orthorhombic Sc<sub>2</sub>Ni<sub>2</sub>Zn [#71]; mBEEF (remark: doubtful: it includes the strain energy of another functional's geometry); formation energy: -0.5 eV per atom
rhombohedral Mn<sub>3</sub>CoSi<sub>4</sub> [#146], Zn dopant on a Co site (Zn<sub>Co</sub>), 1 in 4; PBEsol; density of states N(E) averaged over approximately E<sub>F</sub> ± 0.4 eV: 0.773 states/eV per atom; electron spin polarization in an energy window around E<sub>F</sub>: -4.29 %; total magnetization of the cell: 6.278 μ_B; maximum atom-resolved spin moment: 0.729 μ_B
TaNbO5 [P21/m]; PBEsol; average volume per atom: 14 A^3/atom
ullmannite-type IrBiSe, (001) surface plane, 6.3 Å film; PBEsol; calculated minimum direct band gap: 0.298 eV